HSE06 (relaxed in HSE06) predicts that a-InGaZnO4 (cooled at 3 K/ps) with interstitial F (EF at the CBM, referenced to ½F2) (remark: a learned potential made the glass; not checked against measurements) has a standard deviation over sites of the formation energy (charge -1) of 0.21 eV.